When ZnPtMg₂ in P4/mmm is calculated with GGA-PBEsol, the formation energy is -0.47 eV/atom. We ran PBE+D3(BJ) on TaPI in P3m1 and found that its energy relative to the P-6m2 order with 30% unlike pairs is -142.6 meV/atom. When TiSSe in P3m1 is calculated with PBE+D3(BJ), the formation energy is -1.27 eV/atom. We ran MACE-MPA-0 (machine-learned potential) on CaC2-type barium dioxide (-2% (110) biaxial strain) and found that its energy relative to the unstrained cell is 7.974 meV/atom and its mean in-plane stress, positive in tension is -3.865 GPa.